Computed values

Zr3Al3N(110) surface (space group Fd-3m); r2SCAN; E_surf 1.84 J/m^2
Zr2NiSi(20-1) surface (space group P2_1/m), nonmagnetic calculation; r2SCAN; E_surf 1.87 J/m^2
ordered MgTe0.25Se0.75(120) surface (space group Pmn2_1); r2SCAN; E_surf 0.45 J/m^2
MgBe2Te3(100) surface (space group Cmc2_1); r2SCAN; E_surf 0.31 J/m^2
Ni2Ge (space group P63/mmc), (10-13) surface, no spin; r2SCAN; E_surf 1.57 J/m^2
C40 TaSi2(0001) surface; r2SCAN; E_surf 2.51 J/m^2
Zr5AlSn2 (space group I4/mcm), (110) surface; PBEsol; E_surf 1.66 J/m^2
TaCuAl(110) surface (space group Amm2); r2SCAN; E_surf 2.35 J/m^2
MgCo2O4(311) surface (space group Fd-3m), nonmagnetic calculation; r2SCAN+U; E_surf 2.29 J/m^2
V3Sn (space group Pm-3n), (310) surface; r2SCAN; E_surf 2.01 J/m^2
Bi8Te3 (space group R-3m), (0001) surface; r2SCAN; E_surf 0.10 J/m^2
Pb(BF4)Cl(111) surface (space group Pmn2_1); r2SCAN+rVV10 (remark: may be polar); E_surf 0.82 J/m^2
Y2Cu2In(201) surface (space group P4/mbm); r2SCAN; E_surf 1.14 J/m^2
Sc2SiO5(100) surface (space group P-1); r2SCAN; E_surf 1.08 J/m^2
Sr2CeO4(110) surface (space group Pbam); r2SCAN; E_surf 1.05 J/m^2
CsSbS2(102) surface (space group P2_1/c); r2SCAN; E_surf 0.18 J/m^2
TlZnGaO4(10-11) surface (space group R3m); r2SCAN (remark: may be polar); E_surf 0.87 J/m^2
Ca4HgSe5 (space group R3m), (11-23) surface; r2SCAN; E_surf 0.47 J/m^2
ordered Mg0.5Cd0.5O(010) surface (space group Pna2_1); r2SCAN; E_surf 1.24 J/m^2
gamma-Ca2SiO4(100) surface; r2SCAN; E_surf 1.08 J/m^2
Fe4CoSiB2(105) surface (space group I4/mcm); r2SCAN; E_surf 2.42 J/m^2
HfVSi(110) surface (space group P4/nmm); r2SCAN; E_surf 2.55 J/m^2
BaLa2ZnO5(111) surface (space group I4/mcm); r2SCAN; E_surf 1.00 J/m^2
CuGaGeTe4(100) surface (space group I-4); r2SCAN; E_surf 0.34 J/m^2